DFT results

a stack of α-In2Se3-type In2S3 (fourfold side up), α-In2Se3-type In2S3 (fourfold side down) and α-In2Se3-type In2S3 (fourfold side down) (bottom to top) in AcBbA BaAcB AbBcA stacking, sites lettered from the bottom, anions in capitals by LDA (remark: not checked against measurements; rough, as the gap is nearly or fully closed) => mean electrostatic potential at layer 2's atoms minus layer 1's (from the bottom) 125.6 mV, mean electrostatic potential at layer 3's atoms minus layer 2's (from the bottom) -1243.2 mV
amorphous HfO2 on an amorphous InGaZn4O7 substrate, Ga atom (bonded to 3 O at 1.80 to 1.87 Å and 1 F at 1.91 Å; bonded to the added F; 0.4 Å into the amorphous InGaZn4O7 from the interface) at an O vacancy with added F (charge +1; 0.3 Å into the amorphous InGaZn4O7 from the interface) in a stack by HSE06 (remark: one small model of the interface) => intrinsic-atomic-orbital (IAO) charge of Ga (ground state) 1.00 e
amorphous InGaZnO4 of low density (5.24 g/cm³), O atom (bonded to 1 In and 2 Ga; 2.74 Å from the defect) at an O vacancy holding one H (charge +1; as H on metal; the missing O was bonded to 2 Ga and 1 Zn; nearest metals Ga at 1.8 Å, Zn at 2.0 Å, Ga at 2.7 Å, Zn at 3.1 Å and Zn at 3.6 Å) by LAK on r²SCAN geometries (remark: such values missed their lab check; a learned potential made the glass) => quadrupole coupling C_Q of ¹⁷O 4.74 MHz
amorphous SiO2 with 4.1 OH per nm², carrying the product of O-H* + Mo(C6H6)2 → O-Mo(C6H6)(C6H6·H)*, reaction Mo(C6H6)(C6H6·H)* + H2 → MoH(C6H6)* + C6H6·H2, 1.45 nm² cell, gas at 10 Pa by transition-state theory on r²SCAN+rVV10 (remark: not checked against measurements; a lower path may exist; one patch of a glass that a learned potential made; the precursor's own reaction is doubtful; the saddle covers only part of the step; the slab has a lower form) => log10 of the net rate per site in s⁻¹, ignoring competing reactions (150 °C) -12.3, log10 of the net rate per site in s⁻¹, ignoring competing reactions (250 °C) -8.4, log10 of the net rate per site in s⁻¹, ignoring competing reactions (350 °C) -5.9, log10 of the net rate per site in s⁻¹, ignoring competing reactions (450 °C) -4.1
substitutional B–Sc pair on Al sites at the 180° (10-10) domain wall of wurtzite AlN, zigzag inversion domain boundary (IDB*), charge state q = 0, defect at fractional coordinates (0.333, 0.667, 0) and (-0.333, 0.333, -0.5) of the non-polar parent cell, one defect per 93 Å² of wall, planar wall motion by LDA on r²SCAN+rVV10 geometries (remark: not checked against measurements) => highest overall climb for the wall to pass the defect (easier direction) 3.103 eV, highest overall climb for the wall to pass the defect (harder direction) 3.185 eV, barrier for the same area of wall without the defect 2.976 eV
P + La system (two neutral atoms in free space), lowest electronic state found, relative to the separated-atom limit by scalar-relativistic ωB97M-V (remark: not checked against measurements) => interaction energy (1.2 Å apart) 70.90 eV, interaction energy (1.3 Å apart) 46.77 eV, interaction energy (1.4 Å apart) 29.79 eV, interaction energy (1.5 Å apart) 18.10 eV, interaction energy (1.6 Å apart) 10.24 eV, interaction energy (1.8 Å apart) 1.430 eV
bare Ru(0001), reaction [C4H7O]* + Ru(PhEt)(Et-chd) → [C4H7O]Ru(PhEt)* + Et-chd (Ru(PhEt)(Et-chd) = (1-ethyl-1,4-cyclohexadiene)(ethylbenzene)ruthenium) at a full inhibitor layer of butanal (bound by butanal → C4H7O* + ½ H2; 3.8 per nm²), 1.57 nm² cell by r²SCAN+rVV10 (remark: not checked against measurements) => reaction energy (from the separated reactants to the separated products) 0.96 eV
AuAl [P21/m], stoichiometric crystal, cell with β = 92° by r²SCAN + transition-state theory with r²SCAN vibrations (remark: this method missed its lab check on diffusion in compounds; a lower path may exist) => Arrhenius activation energy at 300 °C of the net-transport (not tracer) diffusivity of Al (across (001)) 1.68 eV, log10 of the net-transport (not tracer) diffusivity of Al in cm²/s at 100 °C (across (001)) -23.3, log10 of the net-transport (not tracer) diffusivity of Al in cm²/s at 300 °C (across (001)) -15.4, log10 of the net-transport (not tracer) diffusivity of Al in cm²/s at 400 °C (across (001)) -13.2, prefactor of the net-transport (not tracer) diffusivity of Al (across (001)) 0.2 cm²/s, activation volume of the net-transport (not tracer) diffusivity of Al (across (001)) 0.80 atomic volumes
clean AlN(10-10) surface, recoil ejection of N from the surface, kick 50° from the outward normal at a random open azimuth to the N atom, which has 3 N-Al bonds to the surface and is outermost, 0.93 nm² cell at 0 K, one trajectory after a recoil of 10.58 eV by r²SCAN molecular dynamics => magnetic moment within the N's atomic spheres (at 88.5 fs) 1.84 μB
amorphous Hf2Si2O5N2, reaction Hf-O + H2O → Hf-OH + H-O of one molecule with one Hf-O bond, at one 2.36 Å bond picked as typical, with the attacked Hf bonded to 6 O and 1 N, and the leaving O to 3 Hf at angles of 91° and 124° to the bond by transition-state theory on r²SCAN+rVV10 (remark: not checked against measurements; a learned potential made the glass; other bonds change too; the search is unsure in glasses with a metal; no tunnelling or back reaction) => log10 of the rate constant in s⁻¹ (once the molecule is beside the bond, 400 °C) 4.1, log10 of the rate per bond in s⁻¹ (in equilibrium with the gas at 1 bar, 400 °C) -2.4, log10 of the rate constant in s⁻¹ (once the molecule is beside the bond, 900 °C) 7.8, log10 of the rate per bond in s⁻¹ (in equilibrium with the gas at 1 bar, 900 °C) 0.6
protolytic elimination of HBr from ScBr3 + HCl to form ScBr2Cl in the gas phase by r²SCAN-D4//ωB97X-D3(BJ) (remark: the same calculation in ωB97M-V missed its lab check on transition metals' reaction enthalpies) => reaction enthalpy at 298 K 0.3 kJ/mol
B-doped wurtzite Al0.67Sc0.33N with B on 16.7% of cation sites, (0001) epitaxial film, -1% biaxial strain, alloy modeled by one Al24Sc16B8N48 SQS by r²SCAN+rVV10 => effective coordination number of N 2.8, mean bond length of N 1.777 Å
a-Al2O3 with an OH site density of 7.2 sites/nm², MoO2Cl2 adsorbed on a full inhibitor layer of isopropanol (bound by iPrOH + OH* → C3H7O* + H2O; 3.6 per nm²), 1.11 nm² periodic slab model by r²SCAN+rVV10 (remark: not checked against measurements; one patch of a glass that a learned potential made; the slab has a lower form) => molecular adsorption energy (negative if bound) -0.57 eV
Ge-substituted wurtzite AlN (cation-site fraction 18.8%) with compensating cation vacancies (cation-site fraction 6.25%), zero stress, one Al36Ge9N48 SQS supercell, coherent switching path through the planar layered-hexagonal structure by r²SCAN+rVV10 => volume per cation site (at the transition state) 19.68 Å³, c/a ratio (at the transition state) 1.290, calculated band gap (at the transition state) 2.74 eV
H + Hg system (two neutral atoms in free space), for the lowest-energy unrestricted determinant found by scalar-relativistic r²SCAN => net number of unpaired spins (0.07 Å apart) 1, net number of unpaired spins (0.1 Å apart) 1, net number of unpaired spins (0.125 Å apart) 1, net number of unpaired spins (0.15 Å apart) 1, net number of unpaired spins (0.2 Å apart) 1, net number of unpaired spins (0.25 Å apart) 1
bare CoSi2(111), ending in a Si-Co-Si trilayer, Cl atom (bonded to Ta; Cl-Ta 2.28 Å; one of 2 alike) of intact adsorbed TaCl5, coverage 0.91 per nm² by PBEsol ΔSCF on r²SCAN+rVV10 geometries (remark: not checked against measurements; at best metastable, as a reacted form is lower) => core-level Cl 2p3/2 binding-energy shift (relative to Cl bonded to Ta in gaseous TaCl5, 2.32 Å from its heavy neighbour, after adding the adsorbate-free surface's work function) -1.85 eV
C diffusion along the Σ5 (001) twist grain boundary in fcc Rh by PBEsol (remark: the same calculation in r2SCAN missed its lab check) => energy of the substitutional C above the most stable state of C there 1.26 eV, energy of the interstitial C above the most stable state of C there 0.00 eV
C2H4(ads) → CH2CH(ads) + H(ads) on Si-terminated PtSi(011) (axes b < a < c) by rev-vdW-DF2 (remark: not checked against measurements) => reaction energy (each species adsorbed separately) 0.42 eV
clean Ir(111), reaction Ta(NMe2)5 → Ta(NMe2)4* + NMe2* (dissociative adsorption), 1.02 nm² simulation cell by rev-vdW-DF2//r²SCAN+rVV10 (remark: r2SCAN+rVV10 missed its lab check on barriers; crowded by its periodic images) => activation barrier (from the adsorbed state) 0.03 eV, transition-state energy (relative to the separated reactants) -1.33 eV, reverse barrier 0.72 eV, overall barrier (largest rise from any state to a later one) 0.03 eV
cubic Au [Fm-3m], exchange of a solute Sb atom with a neighboring Au vacancy, migration path of 2.92 Å, initial-to-final site vector (0, 0.5, 0.5) in crystal coordinates by PBEsol (remark: not checked against measurements) => energy barrier 0.52 eV
bare NiAl(110), Zn atom (in CH3Zn; bonded to C, and to 2 Ni and Al of the surface) of reacted ZnMe2 (split into CH3Zn (on Al and Ni) and CH3 (on Al and Ni)), coverage 1.08 per nm² by PBEsol ΔSCF on r²SCAN+rVV10 geometries (remark: not checked against measurements; other products may be lower) => core-level Zn 2p3/2 binding-energy shift (relative to Zn bonded to 2 C in gaseous ZnMe2, after adding the adsorbate-free surface's work function) -2.52 eV
a-Si3N4 with an areal density of 4.3 per nm² for NH2 and 4.3 per nm² for NH, reaction N-H* + Ru(EtCp)2 → N-Ru(EtCp)* + EtCpH (Ru(EtCp)2 = bis(ethylcyclopentadienyl)ruthenium) at a full inhibitor layer of acetylacetone (enol) (bound by Hacac + NH2* → C5H7O2* + NH3; 3.4 per nm²), less one molecule per cell,, lateral cell area 1.16 nm², under 10 Pa of gas by transition-state theory on r²SCAN+rVV10 (remark: not checked against measurements; its edge-sharing tetrahedra may be unusually reactive; one patch of a glass that a learned potential made; the slab has a lower form; with estimated vibrations) => log10 of the rate constant of desorption of the gaseous product in s⁻¹ (250 °C) 12.5, log10 of the reaction probability per collision (250 °C) -29.6
Sc2Ni2In [P4/mbm], r2SCAN structure by LAK + Boltzmann transport with a constant mean free path (remark: the same calculation in r2SCAN missed its lab check; so anisotropic that a polycrystal's value can lie far from the mean) => ordinary weak-field Hall coefficient at 295 K (negative if electron-like) (field along a) -1.93 ×10⁻¹⁰ m³/C, ordinary weak-field Hall coefficient at 295 K (negative if electron-like) (field along c) -14.6 ×10⁻¹⁰ m³/C, ordinary weak-field Hall coefficient at 295 K (negative if electron-like) (averaged over directions) -6.15 ×10⁻¹⁰ m³/C
monoclinic HfO2, Mg(Hf)-C(O) pair, charge state +2, at the O site coordinated by 3 Hf at 2.04–2.14 Å by r2SCAN (remark: such values missed their lab check) => initial-state O 1s binding-energy shift from the perfect crystal (one atom 1.5 Å from the defect's centre) 2.54 eV, initial-state O 1s binding-energy shift from the perfect crystal (one atom 1.7 Å from the defect's centre) 2.64 eV, initial-state O 1s binding-energy shift from the perfect crystal (one atom 2.3 Å from the defect's centre) 0.35 eV, initial-state O 1s binding-energy shift from the perfect crystal (one atom 2.7 Å from the defect's centre) 0.04 eV, initial-state O 1s binding-energy shift from the perfect crystal (one atom 3.0 Å from the defect's centre) -0.07 eV, initial-state O 1s binding-energy shift from the perfect crystal (one atom 3.1 Å from the defect's centre) 0.66 eV
CHOH(ads) → HCO(ads) + H(ads) on Si-terminated IrSi(011) (axes b < a < c) by harmonic transition-state theory on RPBE//rev-vdW-DF2 => log10 of the forward rate constant in s⁻¹ (200 °C) 6.2, log10 of the forward rate constant in s⁻¹ (300 °C) 7.3, log10 of the forward rate constant in s⁻¹ (400 °C) 8.0, log10 of the backward rate constant in s⁻¹ (300 °C, per site at unit coverages) 0.8
the gas-phase dissociative electron attachment e⁻ + S2F2 → SF⁻ + SF, parent molecule: disulfur difluoride by r²SCAN-D4//ωB97X-D3(BJ) (remark: not checked against measurements) => thermochemical threshold energy at 0 K 1.41 eV
amorphous InGaZnO_x (In/Ga/Zn molar ratio 4/1/1), 12 O atoms (those within 4 Å of the defect) at an O vacancy (charge +2; the missing O was bonded to 2 In and 2 Ga; nearest metals Ga at 2.2 Å, In at 2.3 Å, In at 2.5 Å, Ga at 2.8 Å and Zn at 3.3 Å) by r2SCAN (remark: not checked against measurements; a learned potential made the glass; includes a lasting rearrangement of the glass; without the cell's charged background, about 0.2 eV higher per unit of positive charge) => mean initial-state O 1s binding-energy shift (relative to the same atoms without the defect) 0.11 eV
gas-phase dissociation NiMe⁺ → Ni + CH3⁺ by ωB97M-V//ωB97X-D3(BJ) (remark: not checked against measurements; the double hybrid and the other functionals disagree) => dissociation energy at 0 K 4.27 eV
reaction WH3(g) + e⁻ → WH2(g) + H⁻(g) by B2GP-PLYP-D3(BJ)//ωB97X-D3(BJ) (remark: not checked against measurements) => thermochemical threshold energy at 0 K 2.35 eV
Cl-Si(100) surface (2×1, 1 Cl on each dimer atom), etch step (*Ge)2(*GeCl)SiCl + HCl(g) → (*Ge)(*GeCl)SiCl2 + *GeH (HCl breaking the Si-Ge back bond; Ge in place of three of the site's Si neighbours), lateral cell size: 1.18 nm² by transition-state theory on rev-vdW-DF2//r²SCAN+rVV10 (remark: r2SCAN+rVV10 missed its lab check on barriers; a higher saddle may lie on the way) => log10 of the rate of crossing the barrier in s⁻¹ (from the gas at 1 Torr, per free site, 25 °C) -20.7, log10 of the rate of crossing the barrier in s⁻¹ (from the gas at 1 Torr, per free site, 250 °C) -10.6, log10 of the rate of crossing the barrier in s⁻¹ (from the gas at 1 Torr, per free site, 600 °C) -5.1, log10 of the rate constant of crossing the barrier in s⁻¹ (from the adsorbed state, 25 °C) -14.5, log10 of the rate constant of crossing the barrier in s⁻¹ (from the adsorbed state, 250 °C) -3.4
amorphous-phase Ga2O3, one He atom, at the migration bottleneck of one glass model, inside a ring with 4 Ga and 4 O members, centred 1.59 Å from the nearest atom before gas insertion, tightest contact 2.06 Å from guest He to host O by PBE0-D3(BJ) on r²SCAN+rVV10 geometries (remark: not checked against measurements; a learned potential made the glass) => barrier to permeation (highest point of the easiest path through the glass, relative to the free gas) 1.46 eV, barrier to diffusion (highest point of the easiest path through the glass, relative to the lowest site) 1.38 eV
the second intermediate in the aqueous cleavage of the Ge-O bond of Ge(OH)3-OGeH3 (a cluster model of GeO2) by H3PO4, 3 further explicit waters, etchant at 1 mol/L, associative path; at this point: adduct by B3LYP-D4/C-PCM => Ge-O distance (bond to the leaving group) 2.032 Å